Simulation summary

We ran r2SCAN on the (010) Ti2Se3 surface in P21/m, #11 (5.3 Å film) and found that its ⟨dNN⟩ is 2.440 Å, its vertical distance between the film's topmost and bottommost nuclei is 4.295 Å and its minimum distance between any two atoms is 2.352 Å.
When the (110) AgInBi surface in F-43m, #216 (4.8 Å film) is calculated with r2SCAN, the ⟨dNN⟩ is 2.877 Å, the vertical distance between the film's topmost and bottommost nuclei is 2.595 Å and the minimum distance between any two atoms is 2.853 Å.
We ran r2SCAN on the (100) Ba2Sr3Pd surface in Immm, #71 (6.6 Å film) and found that its ⟨dNN⟩ is 3.452 Å, its vertical distance between the film's topmost and bottommost nuclei is 4.512 Å and its minimum distance between any two atoms is 2.990 Å.
We ran r2SCAN on the (11-20) WTiSi2C4 surface in P3m1, #156 (4.7 Å film) and found that its ⟨dNN⟩ is 1.869 Å, its vertical distance between the film's topmost and bottommost nuclei is 3.400 Å and its minimum distance between any two atoms is 1.773 Å.
We ran r2SCAN on the (110) TiNbMoAl surface in P4mm, #99 (9.2 Å film) and found that its ⟨dNN⟩ is 2.681 Å, its vertical distance between the film's topmost and bottommost nuclei is 7.244 Å and its minimum distance between any two atoms is 2.615 Å.
When the (11-20) surface of ErCuGe in P63mc (4.2 Å film) is calculated with PBEsol, the ⟨dNN⟩ is 2.501 Å, the vertical distance between the film's topmost and bottommost nuclei is 2.151 Å and the minimum distance between any two atoms is 2.440 Å.
When the (100) URh2Ge2 surface in P4/nmm, #129 (6.2 Å film) is calculated with PBEsol (remark: not the ground state), the ⟨dNN⟩ is 2.495 Å, the vertical distance between the film's topmost and bottommost nuclei is 4.661 Å and the minimum distance between any two atoms is 2.365 Å.
We ran r2SCAN on the (010) Ag5Cu surface in Amm2, #38 (4.2 Å film) and found that its ⟨dNN⟩ is 2.701 Å, its vertical distance between the film's topmost and bottommost nuclei is 2.845 Å and its minimum distance between any two atoms is 2.345 Å.
We ran r2SCAN on the (010) PtSn2 surface in P21/c, #14 (6.6 Å film) and found that its ⟨dNN⟩ is 2.627 Å, its vertical distance between the film's topmost and bottommost nuclei is 5.128 Å and its minimum distance between any two atoms is 2.609 Å.
When a (110)-oriented slab of Ba4Mg5Y (about 12 Å thick (on the ordered crystal's own axes), with La for the outermost Ba) is calculated with PBEsol, the ⟨dNN⟩ is 3.357 Å, the thickness t measured between outermost atomic centres is 8.523 Å and the distance from a substituent to the closest unsubstituted atom of the slab is 3.319 Å.
When a (010) film of InPd4Sb3 (about 11 Å thick (on the ordered crystal's own axes), with P for the outermost Sb) is calculated with PBEsol, the ⟨dNN⟩ is 2.543 Å, the thickness t measured between outermost atomic centres is 9.811 Å and the distance from a substituent to the closest unsubstituted atom of the slab is 2.270 Å.
We ran PBEsol on a (110)-oriented slab of IrNiCuAl (about 8 Å thick, with Ga for the outermost Al) and found that its ⟨dNN⟩ is 2.490 Å, its thickness t measured between outermost atomic centres is 6.539 Å and its distance from a substituent to the closest unsubstituted atom of the slab is 2.534 Å.
We ran PBEsol on the (10-10) Li3CeSb2 surface in P-3m1, #164 (7.9 Å film) and found that its ⟨dNN⟩ is 2.781 Å, its vertical distance between the film's topmost and bottommost nuclei is 7.011 Å and its minimum distance between any two atoms is 2.678 Å.
We ran r2SCAN on the (11-20) ordered ZnS0.5Te0.5 surface in R3m, #160 (8.1 Å film) and found that its ⟨dNN⟩ is 2.366 Å, its vertical distance between the film's topmost and bottommost nuclei is 7.022 Å and its minimum distance between any two atoms is 2.263 Å.
When the (101) Ta3IrRh2 surface in P4/mmm, #123 (5.5 Å film) is calculated with r2SCAN, the ⟨dNN⟩ is 2.634 Å, the vertical distance between the film's topmost and bottommost nuclei is 4.498 Å and the minimum distance between any two atoms is 2.621 Å.
When a (11-20)-oriented slab of ordered ZrZnGa0.5Al0.5 (about 8 Å thick, with Mg for the outermost Al) is calculated with PBEsol, the ⟨dNN⟩ is 2.629 Å, the thickness t measured between outermost atomic centres is 7.446 Å and the distance from a substituent to the closest unsubstituted atom of the slab is 2.655 Å.